KGaTe2 [No. 66] by mBJ (remark: doubtful) => hole effective mass (harmonic mean over directions) 1.188 m_e
Cl [No. 64], under 1.5 GPa pressure by HSE06+D3 (remark: doubtful) => hole effective mass (harmonic mean over directions) 1.562 m_e
Cs2MnF4 [I4/mmm] by PBEsol (remark: not the ground state) => hole effective mass (harmonic mean over directions) 1.233 m_e, Hill shear modulus 14.34 GPa, E_VRH 37.87 GPa, C11 62.17 GPa, C12 24.65 GPa, C13 22.62 GPa
C10H14O4Pt [No. 2] by rVV10 (remark: doubtful) => hole effective mass (harmonic mean over directions) 2.328 m_e